Q: What does DFT-PBEsol give for the band of the bend of OH bonded to Si (the highest in wavenumber of 3 such; one mode per cell) at the reacting site before the step O-H* + SiMe3(NC4H8) → O-SiMe2(NC4H8)* + CH4 on amorphous SiO₂ with 4.1 OH/nm² (cell area 1.5 nm²) (remark: such values missed their lab check in r2SCAN+rVV10; one small patch, and a learned potential made the glass)?
A: The harmonic wavenumber is 1121 cm-1.